## alpha-quartz SiO2 [P3221], As on Si's site next to interstitial H, net spin 1 μB at charge -1 and 0 μB at charge -2, in a metastable form at charge -1
r2SCAN results
remark: one charge is never the lowest (negative U); the pair isn't bound at some charges; this method missed its lab check
charge-state transition level (−1/−2) referenced to the VBM: 5.43 eV
charge-state transition level (−1/−2) under the CBM: 1.17 eV

## cubic AlAs, interstitial Mo atom (Moᵢ)
DD-RSH-CAM results
remark: a lower state may be missing; less sure for a partly filled d or f shell; a charge may not be stable; this method missed its lab check
charge-state transition level (+3/+2) referenced to the VBM: 0.01 eV
charge-state transition level (+3/+2) under the CBM: 2.23 eV

## rutile SnO₂ [P4₂/mnm, no. 136], interstitial B atom (Bᵢ)
r2SCAN with HSE06 band edges + a hydrogenic model with r2SCAN's band mass results
remark: a lower state may be missing; an unsure finite-size correction; the host's gap may be too narrow
charge-state transition level (+3/+2) referenced to the VBM: 2.63 eV
charge-state transition level (+3/+2) under the CBM: 0.22 eV

## interstitial Ni inside the layer in free-standing monolayer 2H-MoSe2
dielectric-dependent range-separated hybrid r2SCAN results
remark: the same atoms are lower as another defect; such values missed their lab check
charge-state transition level (0/−1) referenced to the VBM: 2.11 eV
charge-state transition level (0/−1) under the CBM: 0.33 eV
defect level ε(0/-1) with respect to the vacuum level: -3.88 eV

## monoclinic HfO₂, interstitial Ag atom (Agᵢ), ground-state structure at each charge state q
DD-r2SCAN results
remark: not checked against measurements
charge-state transition level (+2/+1) referenced to the VBM: 1.94 eV
∂(ε(+2/+1) − E_VBM)/∂P: 1 meV/GPa
shift per unit pressure of the (+2/+1) trap depth measured from the conduction band edge, E_C − E_T: 7 meV/GPa

## free-standing 2H-WS₂ monolayer with N replacing one S atom and a neighbouring S atom missing from the same plane
r2SCAN+rVV10 results
remark: such values missed their lab check
charge-state transition level (+1/0) referenced to the VBM: -0.13 eV
charge-state transition level (+1/0) under the CBM: 2.10 eV
defect level ε(+1/0) with respect to the vacuum level: -6.08 eV
charge-state transition level (0/−1) referenced to the VBM: 0.80 eV
charge-state transition level (0/−1) under the CBM: 1.17 eV
defect level ε(0/-1) with respect to the vacuum level: -5.15 eV

## 2H-WSe2 [P63/mmc], interstitial Ta
r2SCAN+rVV10 with HSE06 band edges results
remark: a lower state may be missing; spin-orbit coupling matters here, and is left out; less sure for a partly filled d or f shell; a charge may not be stable
charge-state transition level (+3/+2) referenced to the VBM: 0.04 eV
charge-state transition level (+3/+2) under the CBM: 1.46 eV
charge-state transition level (0/−2) referenced to the VBM: 1.32 eV
charge-state transition level (0/−2) under the CBM: 0.19 eV

## an extra Ir atom in amorphous Si3N4, mean over cells' lowest sites
r2SCAN+rVV10 on r2SCAN geometries results
remark: not checked against measurements; a learned potential made the glass; the guest binds to a flaw of the glass in some cells; charge or spin leaves the guest in some cells; an electronic state is unsure; inside a band
charge-state transition level (+3/+2) referenced to the VBM: -0.04 eV

## 3C-SiC, substitutional Li on the C site (Li_C)
DD-RSH-CAM results
remark: a charge may not be stable
charge-state transition level (+3/+2) referenced to the VBM: 1.49 eV
charge-state transition level (+3/+2) under the CBM: 0.95 eV
charge-state transition level (+2/+1) referenced to the VBM: 1.66 eV
charge-state transition level (+2/+1) under the CBM: 0.78 eV
charge-state transition level (+1/0) referenced to the VBM: 2.33 eV
charge-state transition level (+1/0) under the CBM: 0.12 eV

## freestanding 2H-WTe₂ monolayer with one W vacancy
r2SCAN+rVV10 with spin–orbit coupling results
remark: such values missed their lab check
charge-state transition level (−1/−2) referenced to the VBM: 1.21 eV
charge-state transition level (−1/−2) under the CBM: -0.35 eV
defect level ε(-1/-2) with respect to the vacuum level: -3.38 eV

## Cd-for-Sn substitution in a freestanding 1T-phase SnSe₂ monolayer
r2SCAN+rVV10 results
remark: such values missed their lab check
charge-state transition level (+2/+1) referenced to the VBM: 0.18 eV
charge-state transition level (+2/+1) under the CBM: 0.93 eV
defect level ε(+2/+1) with respect to the vacuum level: -6.16 eV
charge-state transition level (+1/0) referenced to the VBM: 0.32 eV
charge-state transition level (+1/0) under the CBM: 0.79 eV
defect level ε(+1/0) with respect to the vacuum level: -6.02 eV

## N on O's site in amorphous In-Ga-Zn oxide (In:Ga:Zn = 2:1:3), at an O site originally bonded to Zn at 1.85 Å, Zn at 2.10 Å, In at 2.15 Å
HSE06 results
remark: a learned potential made the glass; not checked against measurements, and a related check on crystals missed; one site in one model
charge-state transition level (+1/−1) referenced to the VBM: 1.52 eV

## interstitial oxygen in amorphous indium gallium oxide (In:Ga = 1:1), site with a peroxo group for q = 0, binding Ga (1.91 Å) and In (2.34 Å) through one O, and two In (2.13, 2.28 Å) through the other
r2SCAN results
remark: a learned potential made the glass; not checked against measurements, and a related check on crystals missed; one site in one model; includes a lasting rearrangement of the glass
charge-state transition level (0/−2) referenced to the VBM: 0.71 eV

## an extra Ru atom in hydrogenated amorphous silicon, with 10% H, mean over cells' lowest sites
r2SCAN results
remark: not checked against measurements; a learned potential made the glass; an electronic state is unsure
charge-state transition level (0/−1) referenced to the VBM: 0.70 eV

## 3R-MoS2 [R3m], Cr on Mo's site
HSE06 results
remark: less sure for a partly filled d or f shell; a charge may not be stable; this method missed its lab check
charge-state transition level (−1/−2) referenced to the VBM: 1.29 eV
charge-state transition level (−1/−2) under the CBM: 0.05 eV

## YAG (Y₃Al₅O₁₂), interstitial Mo atom (Moᵢ)
r2SCAN with HSE06 band edges results
remark: a lower state may be missing; less sure for a partly filled d or f shell; an unsure finite-size correction; the carriers may be the host's own; a charge may not be stable; the host's gap may be too narrow
charge-state transition level (+6/+5) referenced to the VBM: 0.68 eV
charge-state transition level (+6/+5) under the CBM: 5.57 eV